First-principles data

We ran BEEF-vdW, on RPBE's structures on a (001)-oriented surface of Mn₂Ca₂C₂N (space group C2/m, monoclinic) and found that its energy of adsorption E_ad of hydrogen at the BEEF-vdW level is -0.59 eV, its energy of adsorption E_ad of nitrogen at the BEEF-vdW level is -0.83 eV and its BEEF-vdW adsorption energy of H relative to that of N is 0.24 eV. When a (011)-oriented surface of MoTiZr (space group Imma, orthorhombic) is calculated with BEEF-vdW, on RPBE's structures, the energy of adsorption E_ad of hydrogen at the BEEF-vdW level is -0.96 eV. When a (010)-oriented surface of Cu₂Sr₃Ge₃ (space group Cmcm, orthorhombic) is calculated with BEEF-vdW, on RPBE's structures, the energy of adsorption E_ad of hydrogen at the BEEF-vdW level is -0.33 eV. We ran BEEF-vdW, on RPBE's structures on a (103)-oriented surface of Zr₂PbO₂ (space group I4/mmm, tetragonal) and found that its energy of adsorption E_ad of hydrogen at the BEEF-vdW level is -0.26 eV. When a (113)-oriented surface of Au₅Pd₆As (space group P4mm, tetragonal) (slab: large) is calculated with BEEF-vdW, on RPBE's structures, the energy of adsorption E_ad of hydrogen at the BEEF-vdW level is -0.32 eV, the E_ads of OOH (BEEF-vdW) is 3.61 eV and the BEEF-vdW adsorption energy difference E_ads(H) − E_ads(OOH) is -3.93 eV. When a (0001)-oriented surface of ZnNaGe (space group P-6m2, hexagonal) (slab: large) is calculated with BEEF-vdW, on RPBE's structures (remark: relaxed again to a c axis 7% longer than its try's), the energy of adsorption E_ad of hydrogen at the BEEF-vdW level is 0.10 eV, the E_ads of CO (BEEF-vdW) is -0.29 eV and the BEEF-vdW adsorption energy difference E_ads(H) − E_ads(CO) is 0.39 eV. When a (201)-oriented surface of FeSi-type rhodium silicide (slab: large) is calculated with BEEF-vdW, on RPBE's structures, the energy of adsorption E_ad of hydrogen at the BEEF-vdW level is -0.20 eV. We ran BEEF-vdW, on RPBE's structures on a (4-2-23)-oriented surface of ZrHf₃O (space group R-3, rhombohedral) (slab: large) and found that its energy of adsorption E_ad of hydrogen at the BEEF-vdW level is -1.15 eV. When the (11-22) surface of Hf5Si3N (space group P63/mcm) is calculated with BEEF-vdW, on RPBE's structures, the energy of adsorption E_ad of hydrogen at the BEEF-vdW level is -1.01 eV. When the (0001) surface of Co2Ni7 (space group P-31m) is calculated with BEEF-vdW, on RPBE's structures, the energy of adsorption E_ad of hydrogen at the BEEF-vdW level is -0.26 eV, the energy of adsorption E_ad of sulfur at the BEEF-vdW level is -1.66 eV and the BEEF-vdW adsorption energy of H relative to that of S is 1.40 eV. We ran BEEF-vdW, on RPBE's structures on a (001)-oriented surface of ε-tricopper antimonide (space group Pmmn, orthorhombic) and found that its energy of adsorption E_ad of hydrogen at the BEEF-vdW level is -0.10 eV, its E_ads of OOH (BEEF-vdW) is 3.59 eV and its BEEF-vdW adsorption energy difference E_ads(H) − E_ads(OOH) is -3.69 eV. When the (130) surface of Mo3NiB3 (space group Cmcm) is calculated with BEEF-vdW, on RPBE's structures, the energy of adsorption E_ad of hydrogen at the BEEF-vdW level is -0.85 eV, the E_ads of CO (BEEF-vdW) is -1.97 eV and the BEEF-vdW adsorption energy difference E_ads(H) − E_ads(CO) is 1.12 eV. We ran BEEF-vdW, on RPBE's structures on the (10-10) surface of Zr6ZnTe2 (space group P-62m) and found that its energy of adsorption E_ad of hydrogen at the BEEF-vdW level is -1.18 eV. We ran BEEF-vdW, on RPBE's structures on a (0001)-oriented surface of Hf₂ScN₃ (space group P-3m1, trigonal) and found that its energy of adsorption E_ad of hydrogen at the BEEF-vdW level is -1.31 eV. We ran BEEF-vdW, on RPBE's structures on a (11-2)-oriented surface of NiMgSi₂ (space group P2₁/m, monoclinic) and found that its energy of adsorption E_ad of hydrogen at the BEEF-vdW level is -0.38 eV.